6.25 cat.% Y-doped monoclinic (P21/c) HfO₂ with charge-compensating vacancies on 1.56% of the oxygen sites and the dopants filling consecutive cation planes perpendicular to the c axis of the polar phase, supercell of Hf₃₀Y₂O₆₃, σij = 0 for all components
functional: PBEsol
remark: not checked against measurements
E − E_Pca2_1: -51.7 meV per formula unit

antipolar orthorhombic (Pbca) HfO2 with Eu on 18.8% of the cation sites and compensating vacancies on 4.69% of the O sites, stress-free, one quasi-random Hf26Eu6O61 cell
functional: r²SCAN
remark: not checked against measurements; the polar phase is strongly distorted; a more distorted form of the stress-free polar phase is lower; a more distorted form of the stress-free antipolar phase is lower
E − E_Pca2_1: -24.6 meV per formula unit

Sc-doped monoclinic Hf₀.₇₅Zr₀.₂₅O₂ (P21/c) with Sc on 12.5% of cation sites and charge-compensating vacancies on 3.12% of O sites, zero external stress, random alloy modelled by one Hf₂₁Zr₇Sc₄O₆₂ SQS
functional: r²SCAN
remark: not checked against measurements
E − E_Pca2_1: -54.3 meV per formula unit

(Sc, H)-codoped Pbcn Hf₀.₅Zr₀.₅O₂ with 3.12% of the cations replaced by Sc and 1.56% of the anions by H, zero external stress, random alloy modelled by one Zr₁₆Hf₁₅ScO₆₃H SQS
functional: PBEsol
remark: not checked against measurements
E − E_Pca2_1: 92.8 meV per formula unit

antipolar orthorhombic Hf₀.₅Zr₀.₅O₂ (space group Pbca) with substitutional silicon at 6.25% of cation sites and charge-uncompensated vacancies at 1.56% of O sites, zero external stress, random alloy modelled by one Hf₁₅Zr₁₅Si₂O₆₃ SQS
functional: r2SCAN+rVV10
remark: not checked against measurements
E − E_Pca2_1: 22.2 meV per formula unit

antipolar orthorhombic Pbca ZrO₂ with cation fractions of 6.25% germanium and 6.25% tin, zero external stress, random alloy modelled by one Zr₂₈Ge₂Sn₂O₆₄ SQS
functional: r²SCAN
remark: not checked against measurements
E − E_Pca2_1: 33.5 meV per formula unit

Sc/Mo co-substituted HfO₂ (monoclinic, P21/c) with cation fractions of 12.5% and 6.25%, respectively, zero external stress, random alloy modelled by one Hf₂₆Sc₄Mo₂O₆₄ SQS
functional: PBEsol
remark: not checked against measurements
E − E_Pca2_1: -64.0 meV per formula unit

HfO₂:Al,Y (antipolar Pbca, Al = 3.12% of cations, Y = 3.12% of cations, compensating V_O = 1.56% of O sites), zero external stress, random alloy modelled by one Hf₃₀AlYO₆₃ SQS
functional: r²SCAN
remark: not checked against measurements
E − E_Pca2_1: -13.7 meV per formula unit

Ba-doped monoclinic Hf₀.₂₅Zr₀.₇₅O₂ (P21/c) with Ba on 3.12% of cation sites and charge-compensating vacancies on 1.56% of O sites, zero external stress, random alloy modelled by one Zr₂₄Hf₇BaO₆₃ SQS
functional: HSE06 on r2SCAN+rVV10 geometries
remark: not checked against measurements
E − E_Pca2_1: -47.0 meV per formula unit

non-polar orthorhombic (Pbcn) HfO2 with La on 12.5% of the cation sites and compensating vacancies on 3.12% of the O sites, with the dopants filling adjacent cation planes in turn, normal to the polar phase's c axis, supercell of Hf₂₈La₄O₆₂, σij = 0 for all components
functional: PBEsol
remark: not checked against measurements; the polar phase is strongly distorted
E − E_Pca2_1: 76.1 meV per formula unit

Sc/V co-substituted HfO₂ (monoclinic, P21/c) with cation fractions of 3.12% and 3.12%, respectively, zero external stress, random alloy modelled by one Hf₃₀ScVO₆₄ SQS
functional: r2SCAN+rVV10
remark: not checked against measurements
E − E_Pca2_1: -42.2 meV per formula unit

tetragonal P42/nmc Hf₀.₅Zr₀.₅O₂ with Sc and W substituting 6.25% and 3.12% of the cations, respectively, zero external stress, random alloy modelled by one Zr₁₅Hf₁₄Sc₂WO₆₄ SQS
functional: r²SCAN
remark: the same calculation in r2SCAN+rVV10 missed its lab check
E − E_Pca2_1: 45.8 meV per formula unit